Relaxed structures from a DFT study of interstitial C at the Σ7 (321)[-111] symmetric tilt grain boundary in bcc W; one C atom per 0.38 nm² of boundary, pulled along its normal at 0 K with the lateral lattice held, 60-site bicrystal 5.5 Å across at its narrowest with boundaries 13 Å apart

They can include metastable forms, forms that only their symmetry keeps from distorting, and reference structures, such as a clean host or a free molecule. Many lattices were held, and may come from another functional. Learned potentials proposed many of the starting structures, and made any amorphous part.

A periodic cell (2 C and 60 W atoms), relaxed in r2SCAN with the lattice held, which leaves a compressive stress of 2.6 GPa along z:
62
Lattice="5.4954 0 0 1.8318 6.854 0 0 0 26.0235" pbc="T T T"
W 3.299 1.241 0.608
W 0.52 1.296 0.61
W 2.408 3.757 1.192
W 5.105 3.793 1.18
W 6.992 6.153 2.143
W 4.235 6.168 2.163
W 1.49 1.794 3.031
W 4.239 1.799 3.031
W 3.328 4.225 3.822
W 6.076 4.22 3.799
W 2.402 6.674 4.687
W 5.153 6.674 4.683
W 2.404 2.274 5.536
W 5.154 2.271 5.528
W 1.483 4.71 6.346
W 4.234 4.708 6.346
W 1.488 0.317 7.208
W 4.234 0.317 7.209
W 3.336 2.76 8.079
W 6.074 2.755 8.086
W 2.398 5.195 8.84
W 5.139 5.184 8.841
W 2.423 0.815 9.763
W 5.156 0.834 9.753
W 1.59 3.214 10.634
W 4.278 3.212 10.789
W 3.239 5.682 11.234
W 5.979 5.64 11.253
W 3.347 1.13 12.381
W 0.602 1.215 12.378
C 6.081 3.566 12.493
W 4.022 5.615 13.619
W 6.801 5.56 13.622
W 2.216 3.063 14.192
W 4.912 3.099 14.204
W 0.328 0.703 15.155
W 3.086 0.687 15.174
W 3.082 5.057 16.043
W 5.831 5.062 16.043
W 1.244 2.636 16.811
W 3.992 2.631 16.834
W 2.167 0.181 17.694
W 4.918 0.182 17.699
W 2.166 4.585 18.539
W 4.916 4.582 18.548
W 3.086 2.148 19.358
W 5.838 2.146 19.357
W 3.087 6.539 20.221
W 5.832 6.539 20.22
W 1.247 4.101 21.097
W 3.985 4.096 21.091
W 2.181 1.672 21.853
W 4.923 1.66 21.851
W 2.164 6.023 22.764
W 4.898 6.041 22.774
W 5.73 3.642 23.646
W 3.042 3.644 23.8
W 4.082 1.175 24.246
W 1.342 1.216 24.265
W 6.719 5.641 25.389
W 3.973 5.726 25.393
C 1.239 3.29 25.504

A periodic cell (2 C and 60 W atoms), relaxed in r2SCAN with the lattice held, which leaves a tensile stress of 10.3 GPa along z:
62
Lattice="5.4954 0 0 1.8318 6.854 0 0 0 26.8042" pbc="T T T"
W 3.29 1.211 0.62
W 0.508 1.276 0.629
W 2.369 3.742 1.246
W 5.066 3.78 1.271
W 6.955 6.136 2.225
W 4.197 6.159 2.243
W 1.462 1.78 3.125
W 4.209 1.781 3.126
W 6.049 4.21 3.936
W 3.3 4.213 3.955
W 2.377 6.662 4.834
W 5.127 6.663 4.828
W 2.378 2.262 5.7
W 5.127 2.258 5.691
W 1.46 4.702 6.542
W 4.212 4.699 6.543
W 1.463 0.305 7.418
W 4.207 0.306 7.42
W 6.051 2.746 8.311
W 3.306 2.752 8.302
W 2.381 5.193 9.107
W 5.126 5.183 9.108
W 2.393 0.804 10.043
W 5.132 0.824 10.025
W 1.539 3.216 10.927
W 4.233 3.21 11.017
W 5.978 5.641 11.604
W 3.237 5.687 11.569
W 3.336 1.164 12.739
W 0.581 1.268 12.742
C 6.154 3.598 12.906
W 4.033 5.642 14.023
W 6.814 5.576 14.031
W 4.954 3.11 14.648
W 2.257 3.072 14.673
W 0.368 0.716 15.627
W 3.125 0.693 15.646
W 3.114 5.07 16.528
W 5.861 5.072 16.528
W 1.273 2.642 17.338
W 4.023 2.638 17.357
W 2.195 0.188 18.23
W 4.945 0.189 18.237
W 2.195 4.594 19.093
W 4.944 4.59 19.102
W 5.862 2.15 19.944
W 3.11 2.152 19.945
W 3.115 6.546 20.822
W 5.859 6.546 20.82
W 1.271 4.105 21.713
W 4.016 4.099 21.704
W 2.196 1.669 22.51
W 4.941 1.659 22.509
W 2.19 6.028 23.427
W 4.928 6.048 23.445
W 5.783 3.635 24.329
W 3.089 3.641 24.42
W 1.344 1.21 25.006
W 4.085 1.164 24.971
W 6.741 5.584 26.144
W 3.986 5.688 26.141
C 1.167 3.253 26.308

A periodic cell (2 C and 60 W atoms), relaxed in r2SCAN with the lattice held, which leaves a tensile stress of 20.4 GPa along z:
62
Lattice="5.4954 0 0 1.8318 6.854 0 0 0 27.5849" pbc="T T T"
W 3.263 1.175 0.628
W 0.483 1.265 0.639
W 2.322 3.727 1.323
W 5.019 3.76 1.372
W 6.905 6.123 2.311
W 4.15 6.153 2.323
W 1.421 1.768 3.222
W 4.17 1.767 3.225
W 3.26 4.207 4.088
W 6.009 4.206 4.072
W 2.343 6.655 4.98
W 5.09 6.658 4.971
W 2.344 2.258 5.861
W 5.091 2.253 5.854
W 1.43 4.7 6.733
W 4.182 4.698 6.738
W 1.436 0.304 7.623
W 4.178 0.306 7.628
W 6.029 2.747 8.53
W 3.276 2.755 8.525
W 2.357 5.203 9.364
W 5.108 5.193 9.363
W 2.364 0.801 10.317
W 5.112 0.817 10.287
W 1.491 3.231 11.217
W 4.198 3.224 11.215
W 3.248 5.701 11.897
W 5.986 5.656 11.948
W 3.355 1.223 13.09
W 0.586 1.359 13.108
C 6.294 3.643 13.357
W 6.844 5.597 14.432
W 4.064 5.687 14.42
W 5.005 3.135 15.115
W 2.308 3.102 15.164
W 0.421 0.74 16.103
W 3.177 0.71 16.115
W 3.157 5.095 17.018
W 5.906 5.094 17.015
W 1.318 2.656 17.864
W 4.068 2.655 17.88
W 2.237 0.204 18.763
W 4.985 0.207 18.772
W 2.236 4.609 19.646
W 4.983 4.604 19.654
W 3.146 2.164 20.531
W 5.898 2.162 20.526
W 3.149 6.556 21.42
W 5.892 6.558 21.416
W 1.299 4.115 22.322
W 4.051 4.107 22.318
W 2.219 1.669 23.155
W 4.971 1.659 23.157
W 2.215 6.045 24.079
W 4.963 6.061 24.109
W 3.129 3.638 25.007
W 5.836 3.631 25.01
W 1.341 1.206 25.74
W 4.079 1.161 25.689
W 6.741 5.503 26.901
W 3.972 5.639 26.882
C 1.033 3.218 27.15

A periodic cell (2 C and 60 W atoms), relaxed in r2SCAN with the lattice held, which leaves a tensile stress of 28.3 GPa along z:
62
Lattice="5.4954 0 0 1.8318 6.854 0 0 0 28.3656" pbc="T T T"
W 3.236 1.112 0.638
W 0.463 1.251 0.645
W 2.288 3.695 1.414
W 4.986 3.722 1.47
W 4.115 6.131 2.401
W 6.869 6.098 2.399
W 1.392 1.741 3.321
W 4.143 1.741 3.326
W 3.233 4.184 4.219
W 5.98 4.189 4.204
W 2.322 6.635 5.125
W 5.067 6.637 5.116
W 2.326 2.242 6.022
W 5.072 2.235 6.021
W 1.419 4.686 6.924
W 4.169 4.684 6.931
W 1.426 0.293 7.831
W 4.168 0.296 7.835
W 6.024 2.737 8.746
W 3.266 2.746 8.753
W 2.35 5.199 9.616
W 5.107 5.191 9.613
W 5.114 0.799 10.549
W 2.356 0.79 10.586
W 4.198 3.227 11.426
W 1.47 3.236 11.513
W 3.271 5.698 12.223
W 6.006 5.665 12.289
W 3.384 1.273 13.438
W 0.617 1.46 13.482
C 6.402 3.662 13.816
W 6.868 5.611 14.827
W 4.096 5.751 14.82
W 5.043 3.167 15.597
W 2.345 3.14 15.653
W 3.217 0.732 16.584
W 0.463 0.764 16.582
W 3.189 5.122 17.509
W 5.94 5.121 17.504
W 1.351 2.674 18.387
W 4.098 2.679 18.401
W 2.264 0.226 19.299
W 5.009 0.228 19.308
W 2.259 4.628 20.203
W 5.005 4.621 20.205
W 3.162 2.179 21.114
W 5.913 2.177 21.106
W 3.164 6.567 22.018
W 5.906 6.57 22.014
W 1.307 4.125 22.929
W 4.065 4.117 22.936
W 2.225 1.672 23.796
W 4.982 1.664 23.799
W 2.218 6.064 24.732
W 4.976 6.073 24.769
W 3.134 3.636 25.609
W 5.861 3.627 25.696
W 4.061 1.164 26.406
W 1.326 1.198 26.472
W 3.947 5.589 27.621
W 6.714 5.402 27.665
C 0.929 3.2 27.998

A periodic cell (2 C and 60 W atoms), relaxed in r2SCAN with the lattice held, which leaves a tensile stress of 33.6 GPa along z:
62
Lattice="5.4954 0 0 1.8318 6.854 0 0 0 29.1463" pbc="T T T"
W 3.226 1.011 0.641
W 0.462 1.202 0.639
W 2.289 3.609 1.539
W 4.98 3.633 1.586
W 6.864 6.04 2.482
W 4.111 6.073 2.47
W 1.392 1.675 3.417
W 4.146 1.675 3.423
W 3.234 4.123 4.348
W 5.98 4.133 4.329
W 2.332 6.578 5.263
W 5.075 6.579 5.259
W 2.341 2.192 6.179
W 5.087 2.183 6.186
W 1.44 4.64 7.112
W 4.19 4.64 7.115
W 1.449 0.251 8.04
W 4.191 0.256 8.037
W 3.293 2.707 8.979
W 6.051 2.7 8.959
W 2.38 5.162 9.857
W 5.139 5.158 9.858
W 2.383 0.757 10.844
W 5.15 0.756 10.812
W 4.241 3.198 11.67
W 1.497 3.212 11.799
W 3.301 5.666 12.528
W 6.044 5.659 12.616
W 3.413 1.278 13.735
W 0.715 1.599 13.901
C 6.466 3.681 14.33
W 6.879 5.661 15.212
W 4.115 5.852 15.214
W 5.053 3.254 16.114
W 2.362 3.23 16.161
W 3.23 0.79 17.044
W 0.478 0.822 17.056
W 3.196 5.188 17.997
W 5.949 5.188 17.991
W 1.362 2.73 18.902
W 4.107 2.74 18.922
W 2.266 0.283 19.833
W 5.009 0.284 19.837
W 2.254 4.679 20.76
W 5 4.67 20.753
W 3.151 2.222 21.689
W 5.901 2.222 21.685
W 3.15 6.606 22.611
W 5.892 6.611 22.614
W 1.29 4.162 23.533
W 4.048 4.155 23.553
W 2.202 1.704 24.431
W 4.961 1.7 24.431
W 2.192 6.106 25.386
W 4.958 6.105 25.418
W 3.1 3.664 26.244
W 5.844 3.65 26.372
W 4.04 1.196 27.102
W 1.297 1.203 27.189
W 3.928 5.583 28.309
W 6.628 5.264 28.473
C 0.875 3.182 28.901

A periodic cell (2 C and 60 W atoms), relaxed in r2SCAN with the lattice held, which leaves a tensile stress of 29.2 GPa along z:
62
Lattice="5.4954 0 0 1.8318 6.854 0 0 0 29.927" pbc="T T T"
C 0.96 2.702 0.092
W 0.781 0.616 0.694
W 3.489 0.388 0.962
W 2.483 2.913 1.902
W 5.189 2.938 1.918
W 1.564 5.405 2.73
W 4.29 5.413 2.669
W 1.584 1.008 3.627
W 4.339 0.988 3.633
W 6.152 3.461 4.543
W 3.412 3.453 4.56
W 2.506 5.894 5.441
W 5.246 5.903 5.444
W 2.515 1.508 6.348
W 5.263 1.504 6.367
W 1.608 3.968 7.265
W 4.354 3.96 7.276
W 3.455 6.417 8.177
W 6.194 6.418 8.179
W 0.717 2.005 9.079
W 3.451 2.024 9.085
W 2.533 4.47 9.997
W 5.309 4.456 9.981
W 2.566 0.063 10.909
W 5.298 0.086 10.903
W 4.431 2.535 11.794
W 1.643 2.532 11.896
W 3.377 5.054 12.499
W 6.15 4.934 12.958
W 3.33 0.717 13.651
W 0.813 2.163 14.444
C 6.377 4.158 15.055
W 6.557 6.244 15.657
W 3.849 6.472 15.924
W 2.149 3.922 16.881
W 4.855 3.947 16.865
W 3.048 1.447 17.632
W 5.774 1.455 17.692
W 2.999 5.873 18.595
W 5.754 5.853 18.59
W 1.187 3.4 19.506
W 3.926 3.408 19.522
W 2.093 0.958 20.407
W 4.832 0.966 20.404
W 2.075 5.357 21.329
W 4.824 5.353 21.311
W 2.984 2.901 22.238
W 5.73 2.893 22.228
W 1.144 0.443 23.141
W 3.884 0.444 23.139
W 3.887 4.837 24.047
W 6.621 4.856 24.041
W 2.029 2.405 24.943
W 4.806 2.391 24.959
W 2.04 6.774 25.866
W 4.772 6.798 25.872
W 2.907 4.325 26.757
W 5.695 4.328 26.858
W 3.961 1.807 27.461
W 1.188 1.926 27.921
W 4.008 6.144 28.614
W 6.525 4.697 29.406

A periodic cell (2 C and 60 W atoms), relaxed in r2SCAN with the lattice held, which leaves a tensile stress of 25.8 GPa along z:
62
Lattice="5.4954 0 0 1.8318 6.854 0 0 0 30.7077" pbc="T T T"
W 0.938 0.807 0.445
W 3.505 0.204 1.208
W 5.459 2.797 1.982
W 2.687 2.672 2.255
W 4.474 5.223 2.954
W 1.73 5.192 3.091
W 1.735 0.806 3.862
W 4.538 0.793 3.874
W 3.614 3.229 4.791
W 6.328 3.259 4.802
W 2.683 5.685 5.681
W 5.415 5.702 5.685
W 2.692 1.292 6.567
W 5.441 1.284 6.588
W 1.782 3.747 7.464
W 4.526 3.742 7.494
W 3.628 6.198 8.384
W 6.368 6.2 8.386
W 0.891 1.786 9.274
W 3.624 1.804 9.281
W 5.483 4.233 10.157
W 2.702 4.254 10.181
W 4.563 6.689 11.094
W 7.287 6.715 11.09
W 4.585 2.3 11.966
W 1.777 2.306 12.063
W 3.55 4.773 12.61
W 6.313 4.732 13.1
W 3.452 0.528 13.775
W 1.013 2.022 14.525
C 1.172 4.032 15.19
W 6.403 6.03 15.781
W 3.845 6.65 16.58
W 1.877 4.056 17.337
W 4.657 4.192 17.625
W 2.867 1.637 18.332
W 5.612 1.671 18.473
W 2.805 6.065 19.246
W 5.609 6.052 19.235
W 1.014 3.6 20.177
W 3.728 3.629 20.165
W 1.929 1.155 21.061
W 4.661 1.173 21.056
W 4.653 5.566 21.941
W 1.904 5.574 21.963
W 5.562 3.11 22.839
W 2.819 3.115 22.868
W 0.977 0.656 23.761
W 3.717 0.658 23.759
W 6.454 5.07 24.649
W 3.722 5.052 24.656
W 1.863 2.623 25.533
W 4.644 2.6 25.556
W 0.059 0.138 26.464
W 2.783 0.165 26.468
W 2.763 4.553 27.34
W 5.571 4.547 27.439
W 3.799 2.079 27.987
W 1.035 2.121 28.475
W 3.907 6.319 29.149
W 6.329 4.827 29.91
C 6.174 2.81 30.56

A periodic cell (2 C and 60 W atoms), relaxed in r2SCAN with the lattice held, which leaves a tensile stress of 27.9 GPa along z:
62
Lattice="5.4954 0 0 1.8318 6.854 0 0 0 29.5367" pbc="T T T"
C 0.966 2.716 0.092
W 0.721 0.638 0.691
W 3.472 0.453 0.887
W 2.465 2.956 1.83
W 5.165 2.983 1.861
W 4.276 5.45 2.593
W 1.549 5.442 2.655
W 1.568 1.043 3.555
W 4.319 1.022 3.562
W 3.394 3.491 4.482
W 6.137 3.496 4.467
W 2.486 5.931 5.36
W 5.227 5.939 5.361
W 2.494 1.544 6.263
W 5.243 1.539 6.278
W 1.587 4.001 7.176
W 4.334 3.993 7.184
W 3.431 6.45 8.08
W 6.171 6.452 8.084
W 0.695 2.036 8.977
W 3.431 2.055 8.982
W 2.51 4.502 9.895
W 5.283 4.49 9.876
W 2.539 0.089 10.809
W 5.277 0.113 10.796
W 4.413 2.57 11.669
W 1.639 2.555 11.757
W 3.351 5.092 12.435
W 6.134 4.958 12.8
W 3.338 0.773 13.521
W 0.836 2.134 14.343
C 6.378 4.148 14.86
W 6.623 6.226 15.458
W 3.872 6.411 15.656
W 2.178 3.881 16.629
W 4.878 3.909 16.598
W 3.068 1.413 17.362
W 5.795 1.422 17.423
W 3.025 5.841 18.33
W 5.776 5.821 18.323
W 1.207 3.368 19.235
W 3.949 3.373 19.251
W 2.116 0.925 20.129
W 4.857 0.933 20.128
W 2.101 5.325 21.047
W 4.849 5.32 21.031
W 5.756 2.863 21.945
W 3.009 2.871 21.953
W 3.913 0.414 22.849
W 1.172 0.412 22.853
W 6.648 4.828 23.746
W 3.913 4.808 23.751
W 2.061 2.373 24.645
W 4.834 2.362 24.664
W 2.067 6.751 25.565
W 4.805 6.774 25.578
W 2.93 4.293 26.439
W 5.704 4.309 26.526
W 3.994 1.772 27.204
W 1.21 1.906 27.569
W 4.006 6.09 28.29
W 6.508 4.73 29.114

A periodic cell (2 C and 60 W atoms), relaxed in r2SCAN with the lattice held, which leaves a tensile stress of 27.1 GPa along z:
62
Lattice="5.4954 0 0 1.8318 6.854 0 0 0 29.3415" pbc="T T T"
C 0.963 2.728 0.077
W 0.693 0.653 0.674
W 3.459 0.488 0.838
W 2.458 2.979 1.789
W 5.155 3.007 1.824
W 1.54 5.464 2.612
W 4.268 5.473 2.55
W 4.308 1.044 3.52
W 1.559 1.063 3.512
W 3.384 3.513 4.437
W 6.128 3.518 4.422
W 2.476 5.952 5.312
W 5.216 5.96 5.312
W 2.483 1.565 6.212
W 5.231 1.559 6.226
W 1.575 4.021 7.124
W 4.323 4.014 7.13
W 3.417 6.471 8.025
W 6.158 6.473 8.029
W 0.681 2.056 8.918
W 3.418 2.075 8.923
W 2.496 4.523 9.834
W 5.266 4.513 9.816
W 5.261 0.131 10.737
W 2.521 0.108 10.751
W 4.4 2.594 11.6
W 1.635 2.574 11.675
W 3.33 5.119 12.401
W 6.115 4.979 12.71
W 3.34 0.809 13.448
W 0.829 2.118 14.264
C 6.375 4.136 14.748
W 6.644 6.211 15.345
W 3.879 6.376 15.509
W 2.183 3.857 16.496
W 4.88 3.886 16.46
W 3.07 1.391 17.222
W 5.798 1.401 17.283
W 3.029 5.821 18.191
W 5.779 5.802 18.183
W 1.21 3.347 19.093
W 3.954 3.352 19.108
W 2.121 0.905 19.984
W 4.862 0.913 19.983
W 2.106 5.306 20.897
W 4.855 5.3 20.883
W 5.763 2.844 21.795
W 3.016 2.851 21.801
W 1.181 0.392 22.7
W 3.922 0.395 22.696
W 3.921 4.79 23.593
W 6.657 4.809 23.589
W 4.843 2.342 24.505
W 2.073 2.352 24.486
W 2.078 6.735 25.407
W 4.818 6.757 25.422
W 2.939 4.272 26.271
W 5.704 4.291 26.346
W 4.008 1.746 27.072
W 1.223 1.886 27.381
W 3.998 6.056 28.118
W 6.508 4.747 28.936

A periodic cell (2 C and 60 W atoms), relaxed in PBEsol with the lattice held, which leaves a compressive stress of 2.4 GPa along z:
62
Lattice="5.4669 0 0 1.8223 6.8184 0 0 0 25.8883" pbc="T T T"
W 3.299 1.2 0.61
W 0.54 1.275 0.608
W 5.094 3.759 1.144
W 2.409 3.721 1.173
W 6.962 6.099 2.129
W 4.217 6.114 2.153
W 1.497 1.766 3.012
W 4.234 1.774 3.01
W 3.322 4.183 3.793
W 6.056 4.179 3.771
W 2.404 6.619 4.66
W 5.141 6.62 4.657
W 2.408 2.243 5.503
W 5.143 2.24 5.495
W 1.488 4.666 6.308
W 4.225 4.663 6.308
W 1.495 0.297 7.169
W 4.227 0.296 7.169
W 3.336 2.725 8.034
W 6.059 2.72 8.04
W 2.396 5.149 8.793
W 5.122 5.136 8.791
W 2.427 0.789 9.71
W 5.144 0.809 9.701
W 1.611 3.173 10.57
W 4.285 3.172 10.744
W 3.222 5.625 11.178
W 5.946 5.584 11.191
W 3.337 1.117 12.317
W 0.606 1.209 12.31
C 6.06 3.548 12.412
W 6.744 5.543 13.552
W 3.985 5.618 13.554
W 2.19 3.06 14.089
W 4.875 3.097 14.117
W 0.322 0.72 15.073
W 3.066 0.704 15.097
W 3.05 5.045 15.954
W 5.787 5.053 15.956
W 1.228 2.64 16.715
W 3.962 2.636 16.737
W 2.143 0.198 17.601
W 4.88 0.2 17.604
W 2.141 4.579 18.44
W 4.877 4.575 18.447
W 3.059 2.156 19.252
W 5.796 2.153 19.252
W 3.057 6.523 20.113
W 5.789 6.522 20.113
W 1.225 4.099 20.984
W 3.948 4.094 20.978
W 2.162 1.683 21.735
W 4.888 1.67 21.737
W 2.14 6.01 22.645
W 4.857 6.03 22.654
W 5.673 3.645 23.514
W 2.999 3.646 23.688
W 1.338 1.235 24.136
W 4.062 1.194 24.122
W 6.678 5.61 25.254
W 3.947 5.702 25.261
C 1.224 3.271 25.355

A periodic cell (2 C and 60 W atoms), relaxed in PBEsol with the lattice held, which leaves a tensile stress of 10.4 GPa along z:
62
Lattice="5.4669 0 0 1.8223 6.8184 0 0 0 26.665" pbc="T T T"
W 3.281 1.185 0.622
W 0.519 1.266 0.626
W 2.361 3.718 1.228
W 5.048 3.754 1.245
W 4.168 6.116 2.231
W 6.913 6.093 2.211
W 1.457 1.761 3.106
W 4.191 1.765 3.105
W 3.28 4.183 3.927
W 6.016 4.179 3.908
W 2.364 6.617 4.806
W 5.099 6.619 4.801
W 2.366 2.241 5.666
W 5.101 2.236 5.659
W 1.452 4.667 6.505
W 4.189 4.665 6.506
W 1.456 0.295 7.379
W 4.186 0.295 7.38
W 3.291 2.726 8.259
W 6.022 2.72 8.265
W 5.096 5.145 9.059
W 2.366 5.155 9.061
W 2.383 0.787 9.991
W 5.106 0.809 9.974
W 1.54 3.186 10.864
W 4.22 3.18 10.966
W 3.21 5.64 11.512
W 5.934 5.596 11.542
W 3.312 1.156 12.67
W 0.571 1.263 12.675
C 6.133 3.579 12.83
W 3.992 5.642 13.955
W 6.753 5.56 13.958
W 2.224 3.073 14.578
W 4.911 3.108 14.561
W 0.359 0.733 15.544
W 3.104 0.71 15.563
W 3.081 5.061 16.438
W 5.815 5.065 16.439
W 1.256 2.647 17.241
W 3.993 2.643 17.26
W 2.173 0.207 18.134
W 4.908 0.209 18.139
W 2.171 4.59 18.991
W 4.906 4.585 18.999
W 3.083 2.161 19.839
W 5.821 2.159 19.838
W 3.086 6.531 20.712
W 5.817 6.532 20.712
W 1.251 4.106 21.597
W 3.981 4.1 21.591
W 2.177 1.681 22.392
W 4.907 1.671 22.393
W 2.167 6.017 23.306
W 4.89 6.039 23.324
W 5.733 3.64 24.196
W 3.053 3.646 24.298
W 4.063 1.186 24.845
W 1.339 1.23 24.874
W 6.701 5.563 26.008
W 3.961 5.67 26.002
C 1.14 3.246 26.163

A periodic cell (2 C and 60 W atoms), relaxed in PBEsol with the lattice held, which leaves a tensile stress of 20.5 GPa along z:
62
Lattice="5.4669 0 0 1.8223 6.8184 0 0 0 27.4416" pbc="T T T"
W 3.249 1.141 0.629
W 0.489 1.243 0.635
W 2.307 3.692 1.305
W 4.995 3.721 1.349
W 4.115 6.098 2.307
W 6.858 6.068 2.296
W 1.41 1.737 3.202
W 4.145 1.737 3.202
W 5.969 4.162 4.043
W 3.234 4.163 4.058
W 5.056 6.6 4.943
W 2.323 6.597 4.95
W 2.326 2.225 5.826
W 5.058 2.219 5.821
W 1.416 4.654 6.696
W 4.153 4.652 6.7
W 1.421 0.282 7.583
W 4.15 0.283 7.586
W 3.253 2.717 8.482
W 5.991 2.71 8.481
W 5.072 5.144 9.314
W 2.336 5.154 9.317
W 5.078 0.791 10.235
W 2.345 0.774 10.265
W 1.476 3.192 11.154
W 4.172 3.182 11.155
W 3.214 5.643 11.838
W 5.936 5.6 11.887
W 3.324 1.207 13.015
W 0.571 1.343 13.045
C 6.281 3.613 13.282
W 4.023 5.68 14.349
W 6.783 5.577 14.356
W 4.966 3.129 15.026
W 2.277 3.1 15.07
W 3.157 0.723 16.027
W 0.414 0.752 16.017
W 3.128 5.084 16.922
W 5.862 5.085 16.922
W 1.303 2.659 17.764
W 4.039 2.658 17.779
W 2.216 0.221 18.663
W 4.949 0.224 18.671
W 2.214 4.603 19.541
W 4.947 4.597 19.547
W 3.12 2.17 20.421
W 5.857 2.167 20.417
W 3.122 6.538 21.306
W 5.851 6.54 21.304
W 1.281 4.111 22.202
W 4.019 4.105 22.202
W 2.2 1.677 23.035
W 4.936 1.667 23.038
W 2.193 6.03 23.956
W 4.927 6.048 23.986
W 3.1 3.639 24.875
W 5.795 3.629 24.875
W 1.336 1.221 25.608
W 4.058 1.178 25.56
W 3.948 5.615 26.736
W 6.701 5.478 26.766
C 0.99 3.208 27.003

A periodic cell (2 C and 60 W atoms), relaxed in PBEsol with the lattice held, which leaves a tensile stress of 28.7 GPa along z:
62
Lattice="5.4669 0 0 1.8223 6.8184 0 0 0 28.2183" pbc="T T T"
W 3.225 1.079 0.636
W 0.471 1.218 0.639
W 2.273 3.656 1.388
W 4.964 3.68 1.44
W 6.823 6.039 2.381
W 4.081 6.07 2.381
W 1.381 1.705 3.296
W 4.117 1.706 3.297
W 3.208 4.136 4.185
W 5.941 4.139 4.172
W 2.302 6.573 5.092
W 5.033 6.575 5.085
W 2.307 2.204 5.985
W 5.039 2.197 5.985
W 1.403 4.636 6.883
W 4.138 4.634 6.89
W 1.409 0.266 7.789
W 4.137 0.268 7.791
W 3.239 2.704 8.708
W 5.982 2.697 8.698
W 2.326 5.145 9.567
W 5.068 5.138 9.563
W 2.332 0.76 10.531
W 5.074 0.771 10.496
W 4.162 3.181 11.372
W 1.448 3.192 11.453
W 3.23 5.64 12.161
W 5.95 5.605 12.226
W 3.342 1.248 13.361
W 0.588 1.427 13.419
C 6.363 3.634 13.719
W 6.804 5.591 14.748
W 4.049 5.73 14.745
W 2.311 3.129 15.549
W 5.001 3.153 15.497
W 3.193 0.738 16.491
W 0.451 0.769 16.49
W 3.157 5.103 17.406
W 5.893 5.103 17.405
W 1.334 2.67 18.281
W 4.067 2.673 18.294
W 2.241 0.233 19.194
W 4.973 0.236 19.201
W 2.236 4.612 20.094
W 4.968 4.605 20.094
W 3.136 2.175 20.999
W 5.872 2.173 20.992
W 3.137 6.54 21.9
W 5.865 6.543 21.898
W 1.292 4.112 22.807
W 4.036 4.104 22.817
W 2.207 1.671 23.673
W 4.948 1.663 23.676
W 2.2 6.038 24.605
W 4.942 6.049 24.641
W 3.112 3.628 25.481
W 5.826 3.617 25.561
W 1.324 1.204 26.334
W 4.045 1.169 26.27
W 6.686 5.382 27.529
W 3.932 5.56 27.471
C 0.909 3.175 27.829

A periodic cell (2 C and 60 W atoms), relaxed in PBEsol with the lattice held, which leaves a tensile stress of 34.6 GPa along z:
62
Lattice="5.4669 0 0 1.8223 6.8184 0 0 0 28.9949" pbc="T T T"
W 3.212 0.998 0.64
W 0.462 1.177 0.637
W 2.26 3.595 1.485
W 4.947 3.616 1.533
W 4.065 6.029 2.454
W 6.807 5.996 2.462
W 1.367 1.659 3.388
W 4.105 1.661 3.389
W 3.198 4.093 4.31
W 5.93 4.1 4.294
W 2.297 6.536 5.231
W 5.027 6.537 5.224
W 2.307 2.171 6.144
W 5.039 2.163 6.149
W 1.409 4.607 7.07
W 4.145 4.606 7.076
W 1.419 0.241 7.998
W 4.146 0.245 7.996
W 3.251 2.683 8.935
W 5.995 2.676 8.918
W 2.341 5.125 9.815
W 5.085 5.121 9.813
W 2.346 0.742 10.795
W 5.094 0.745 10.762
W 4.186 3.169 11.622
W 1.458 3.184 11.75
W 3.254 5.63 12.474
W 5.978 5.609 12.558
W 3.367 1.265 13.687
W 0.647 1.537 13.821
C 6.415 3.664 14.187
W 6.818 5.629 15.135
W 4.067 5.809 15.138
W 2.334 3.191 16.031
W 5.02 3.212 15.983
W 0.473 0.811 16.96
W 3.215 0.778 16.951
W 3.176 5.146 17.887
W 5.914 5.148 17.886
W 1.352 2.707 18.792
W 4.083 2.714 18.808
W 2.253 0.27 19.722
W 4.983 0.271 19.729
W 2.242 4.644 20.647
W 4.973 4.636 20.642
W 3.136 2.201 21.574
W 5.872 2.199 21.568
W 3.134 6.562 22.494
W 5.862 6.566 22.495
W 1.286 4.131 23.416
W 4.029 4.124 23.433
W 2.195 1.686 24.311
W 4.94 1.682 24.312
W 2.186 6.062 25.259
W 4.934 6.065 25.292
W 3.094 3.638 26.12
W 5.822 3.623 26.248
W 4.026 1.177 26.971
W 1.302 1.198 27.055
W 3.912 5.541 28.185
W 6.633 5.27 28.319
C 0.865 3.143 28.684

A periodic cell (2 C and 60 W atoms), relaxed in PBEsol with the lattice held, which leaves a tensile stress of 30.2 GPa along z:
62
Lattice="5.4669 0 0 1.8223 6.8184 0 0 0 29.7716" pbc="T T T"
C 0.98 2.67 0.089
W 0.773 0.592 0.683
W 3.48 0.39 0.923
W 2.461 2.907 1.854
W 5.16 2.927 1.886
W 4.258 5.385 2.638
W 1.546 5.379 2.695
W 1.568 1 3.589
W 4.304 0.986 3.598
W 3.385 3.438 4.518
W 6.115 3.442 4.504
W 2.48 5.867 5.401
W 5.208 5.874 5.4
W 2.491 1.502 6.307
W 5.225 1.497 6.323
W 1.588 3.95 7.222
W 4.321 3.942 7.228
W 3.425 6.386 8.128
W 6.151 6.388 8.132
W 0.7 1.995 9.029
W 3.421 2.013 9.036
W 2.506 4.447 9.941
W 5.264 4.435 9.931
W 2.54 0.065 10.853
W 5.256 0.084 10.85
W 4.39 2.525 11.734
W 1.624 2.519 11.829
W 3.345 5.032 12.466
W 6.092 4.904 12.896
W 3.28 0.729 13.584
W 0.752 2.129 14.383
C 6.299 4.129 14.974
W 6.505 6.208 15.568
W 3.8 6.413 15.812
W 4.819 3.894 16.742
W 2.12 3.874 16.774
W 3.023 1.416 17.527
W 5.735 1.423 17.583
W 2.977 5.816 18.487
W 5.713 5.801 18.477
W 1.167 3.36 19.392
W 3.896 3.364 19.406
W 2.074 0.929 20.288
W 4.801 0.935 20.29
W 2.057 5.305 21.211
W 4.79 5.3 21.195
W 2.961 2.861 22.116
W 5.694 2.853 22.11
W 1.131 0.414 23.021
W 3.857 0.417 23.016
W 3.861 4.79 23.924
W 6.581 4.807 23.917
W 2.018 2.367 24.819
W 4.777 2.356 24.829
W 2.026 6.718 25.738
W 4.742 6.738 25.741
W 2.893 4.276 26.621
W 5.659 4.283 26.717
W 3.937 1.77 27.355
W 1.192 1.899 27.783
W 4.005 6.069 28.473
W 6.522 4.673 29.277
